First-principles data

According to r²SCAN, Be2Ge2As3P [C2] has a formation energy per atom of -0.27 eV/atom.
According to r2SCAN+rVV10, defect chalcopyrite cadmium indium selenide [I-4] has a formation energy per atom of -0.71 eV/atom.
At the r2SCAN+U level, MgCdZnMnTi4O12 [P1] shows a formation energy per atom of -2.82 eV/atom.
At the r2SCAN+rVV10 level, AgInSnSe4 [I-4] shows a formation energy per atom of -0.47 eV/atom.
According to r²SCAN, Hf2TlC [P6_3/mmc] has a formation energy per atom of -0.72 eV/atom.
According to r²SCAN, AgZn2InPo4 [I-42m] has a formation energy per atom of -0.25 eV/atom.
At the r2SCAN+U level, Ca5V3O12 [Pnma] shows a formation energy per atom of -3.03 eV/atom.
At the r²SCAN level, Ba3SrSn4O12 [Pmmm] shows a formation energy per atom of -2.46 eV/atom.